DFT results

## MnAgZn in P4/nmm
r²SCAN results
bandwidth of hyperbolic dispersion: 0.00 eV
average interband contribution to Im(ε) in the 800–2500 nm range: 48